Computed values

Formula & Symmetry & Method & Result \\
\hline
Ba2 Fe4 Nd2 O11 & No. 65 & r²SCAN+U & effective mass of electrons 2.10 m0 \\
F1 Ga1 O1 & No. 70 & r2SCAN & electron effective mass along a 0.30 m0; b-axis electron effective mass 0.30 m0; m$_e$* along c 0.31 m0 \\
C$_5$H$_7$N$_3$O$_2$ & No. 14 & r²SCAN+rVV10 & average Bader volume of C 8.5 Å^3; average Bader volume of H 6.0 Å^3; average Bader volume of O 15.4 Å^3; average Bader volume of N 12.8 Å^3 \\
Ga1 Pt2 Si1 & No. 11 & r2SCAN & C$_{11}$ 285 GPa; C$_{12}$ 170 GPa; C$_{13}$ 127 GPa; C$_{22}$ 192 GPa; C$_{23}$ 128 GPa; C$_{33}$ 243 GPa \\